Simulation summary

## SiH2 (Pnma)
the Bethe-Salpeter equation (on r2SCAN's bands) results
E$_b$^BSE (lowest singlet exciton): 0.753 eV
energy offset ΔE of the lowest optically bright exciton from the lowest singlet state: 7 meV
total oscillator strength per unit volume of the lowest-energy bright exciton: 10.48 per nm³
lowest bright exciton oscillator strength for optimally polarised light: 31.4 per nm³
energy of the lowest singlet exciton relative to the lowest triplet: 295.8 meV

## Y2W3O12 (C2/c), gap: G0W0
the Bethe-Salpeter equation (on r2SCAN's bands) results
E$_b$^BSE (lowest singlet exciton): 1.205 eV
energy offset ΔE of the lowest optically bright exciton from the lowest singlet state: 125 meV
energy of the first non-dark singlet exciton relative to the lowest singlet: 36 meV
total oscillator strength per unit volume of the lowest-energy bright exciton: 0.13 per nm³
lowest bright exciton oscillator strength for optimally polarised light: 0.4 per nm³
energy of the lowest singlet exciton relative to the lowest triplet: 400.5 meV

## orthorhombic RbNb$_3$O$_8$ (Cmcm, no. 63)
the Bethe-Salpeter equation (on r2SCAN's bands) results
E$_b$^BSE (lowest singlet exciton): 0.894 eV
energy offset ΔE of the lowest optically bright exciton from the lowest singlet state: 323 meV
energy of the first non-dark singlet exciton relative to the lowest singlet: 159 meV
total oscillator strength per unit volume of the lowest-energy bright exciton: 1.38 per nm³
lowest bright exciton oscillator strength for optimally polarised light: 4.2 per nm³
energy of the lowest singlet exciton relative to the lowest triplet: 32.4 meV

## LiSrN (P42/mmc)
the Bethe-Salpeter equation (on r2SCAN's bands) results
E$_b$^BSE (lowest singlet exciton): 0.129 eV
energy of the first non-dark singlet exciton relative to the lowest singlet: 0.000 meV